F adsorbed on a freestanding MoS₂ monolayer, coverage of 0.72 nm⁻² | r²SCAN+rVV10 | net Bader charge on the adsorbate: -0.53 e | vacuum level shift on adsorption: 0.27 eV | magnitude of the adsorbate's Hirshfeld spin moment: 0.27 μB
In-Ga-Zn oxide (amorphous, 2:1:2 metal atomic ratio), O atom (bonded to 1 In and 2 Zn; 3.54 Å from the defect) at an O vacancy holding two H (charge +2; as one H on metal and a hydroxyl; the missing O was bonded to 2 In and 2 Zn; nearest metals In at 2.2 Å, In at 2.6 Å, Zn at 2.7 Å, Zn at 3.0 Å and In at 3.8 Å) | r2SCAN meta-GGA (remark: not checked against measurements; a learned potential made the glass; the structure isn't a minimum in HSE06; without the cell's charged background, about 0.2 eV higher per unit of positive charge; with the core hole its sign may differ) | initial-state O 1s binding-energy shift (relative to its element's mean in the defect-free film): -0.19 eV | initial-state O 1s binding-energy shift (relative to the same atom without the defect): -0.09 eV
IGZO (P2/m, no. 10), Co(Ga) defect, Ga and Zn ordered in rows, charge 0, spin 2, about Cs symmetry, nucleus: O with 1 Co at 1.98 Å and 3 In at 2.20 to 2.22 Å, 1.98 Å from the atom with the most spin | HSE06 hybrid DFT | net p spin on the atom (in its PAW sphere): 0.097 electrons
the gas-phase abstraction Rh(Me-amd)(CO)2 + OH → Rh(CH3NC(CH2)NCH3)(CO)2 + H2O, Me-amd: N,N'-dimethylacetamidinate | transition-state theory with Eckart tunneling on ωB97M-V//ωB97X-D3(BJ) (remark: not checked against measurements; overstated, as the saddle lies below the reactants) | log10 of the reaction probability per collision (100 °C, high-pressure limit): -1.8 | log10 of the reaction probability per collision (200 °C, high-pressure limit): -2.6 | log10 of the reaction probability per collision (300 °C, high-pressure limit): -3.1 | log10 of the reaction probability per collision (400 °C, high-pressure limit): -3.4
In-Ga-Zn oxide (amorphous, 4:2:3 metal atomic ratio), In atom (bonded to 5 O; 3.06 Å from the defect) at an O vacancy (charge 0; the missing O was bonded to 3 In and 1 Zn; nearest metals In at 1.8 Å, Zn at 1.8 Å, In at 2.5 Å, In at 3.1 Å and Zn at 3.6 Å) | HSE06 on r²SCAN geometries (remark: such values missed their lab check, which had only other elements; a learned potential made the glass; the sign means little, as η is near 1) | quadrupole coupling C_Q of ¹¹⁵In: 253 MHz
aqueous [Fe(C4H4O5)(H2O)4]⁺, octahedral, sextet, ligand bound by 1 alcohol O and 1 carboxyl O, protonated at carboxyl O; ligand, in any protonation state: L-malate | ωB97M-V/SMD//B3LYP-D4 with 12 explicit outer waters | total intrinsic atomic orbital charge on the outer waters: 0.46 e
clean m-ZrO₂(1̄11), surface O atom (bonded to 3 Zr, and to Hf of the adsorbate; 0.4 Å below the adsorbate-free surface's top heavy atom) beside intact adsorbed HfCl4, surface coverage 0.75 nm⁻² | PBEsol ΔSCF on r²SCAN+rVV10 geometries (remark: its lab check passed, but had no case like this; partly dissociated, with a bond stretched by over 18%) | core-level O 1s binding energy (from the vacuum level of the adsorbate-free surface, calibrated to one measured line): 535.54 eV | core-level O 1s binding-energy shift (relative to the substrate's own line): 0.20 eV
Y₂ReC₂ (Pnma, no. 62), r2SCAN-relaxed structure, b < a < c | r²SCAN + Boltzmann transport with a constant mean free path (remark: not checked against measurements) | transverse orbital magnetoresistance Δρ/ρ (averaged over three axes, with field times mean free path at 100 T nm): 2.0 % | transverse orbital magnetoresistance Δρ/ρ (averaged over three axes, with field times mean free path at 1000 T nm): 42 % | longitudinal orbital magnetoresistance Δρ/ρ (averaged over three axes, with field times mean free path at 100 T nm): 0.94 % | longitudinal orbital magnetoresistance Δρ/ρ (averaged over three axes, with field times mean free path at 1000 T nm): 19 %
CaF2(111), reaction Ca* + 2 F* + Sn(acac)2(g) → Ca vacancy + CaF(acac)(g) + SnF(acac)(g) at a top Ca atom (originally bonded to 7 F), 1.52 nm² cell | HSE06-D3(BJ)//r²SCAN+rVV10 (remark: r2SCAN+rVV10 missed its lab check on which materials etch) | overall reaction energy per atom removed: 5.56 eV
gas-phase reaction Hf(NEtMe)4 + H2S → Hf(NEtMe)3(SH) + HNEtMe | ωB97M-V//PBE0-D3(BJ) (remark: not checked against measurements) | reaction enthalpy at 298 K: -42.4 kJ/mol | Gibbs energy of reaction at 298 K and 1 bar: -51 kJ/mol | Gibbs energy of reaction at 500 K and 1 bar: -59 kJ/mol | Gibbs energy of reaction at 700 K and 1 bar: -67 kJ/mol
the reaction CCHC(C)O* → CCC(C)O* + H* on Mo(110) | optB88-vdW//rev-vdW-DF2 (remark: the same calculation in rev-vdW-DF2 missed its lab check) | activation barrier from the adsorbed reactant: 1.07 eV
ordered In₀.₁₂₅Al₀.₈₇₅N (Cm, no. 8), Siᵢ defect, ordered alloy | r²SCAN with HSE06 band edges (remark: a lower state may be missing; not converged with the cell's size) | zero phonon line (hole capture at charge -1): 3.54 eV | relaxation energy (hole capture at charge -1): 0.33 eV | mean phonon energy (hole capture at charge -1): 143 meV | classical barrier to nonradiative capture (hole capture at charge -1): 7.79 eV | emission width at 300 K (hole capture at charge -1): 0.51 eV
CF adsorbed on the amorphous HfO₂ surface carrying 6.7 OH per square nanometre, coverage 0.84 per nm², reacted: split into CO (with O from the surface, on Hf) and F (on Hf), 1 C-F bond opened | HSE06-D3//r²SCAN+rVV10 (remark: not checked against measurements; one small patch, and a learned potential made the glass; other products may be lower) | reactive adsorption energy from the gas (negative if exothermic): -3.19 eV
amorphous gallium-zinc oxide (2:1 Ga:Zn), Zn atom (bonded to 4 O at 1.90 to 2.04 Å), defect-free, melt-quenched sample 2 | r²SCAN with semicore states (remark: such values missed their lab check; a learned potential made the glass; the sign means little, as η is near 1) | quadrupole coupling C_Q of ⁶⁷Zn: 16.7 MHz
InMe3 adsorbed on AlN(0001), with NH2 on three in four of the top Al atoms and NH3 on the rest, adsorbed as the whole molecule, 1.00 per square nanometre | r²SCAN+rVV10 (remark: the slab has an unscreened polarization field) | net Bader charge on the adsorbate: -0.08 e | vacuum level shift on adsorption: 0.78 eV
otherwise H-terminated Si(001)-(2×1) with nonrebonded SB steps, reaction SiH4(g) → SiH3* + H* (dissociative adsorption) at two neighbouring atoms of a step's edge (bare Si and bare Si), 4.73 nm² supercell | transition-state theory on r²SCAN+rVV10 (remark: this method missed its lab check on barriers; a spin crossing wasn't calculated) | log10 of the rate of crossing the barrier in s⁻¹ (from the gas at 1 Torr, per free site, 400 °C): 2.6 | log10 of the rate of crossing the barrier in s⁻¹ (from the gas at 1 Torr, per free site, 600 °C): 2.6 | log10 of the rate of crossing the barrier in s⁻¹ (from the gas at 1 Torr, per free site, 800 °C): 2.7 | log10 of the rate of crossing the barrier in s⁻¹ (from the gas at 1 Torr, per free site, 1000 °C): 2.8 | log10 of the rate constant of crossing the barrier in s⁻¹ (from the adsorbed state, 400 °C): 9.8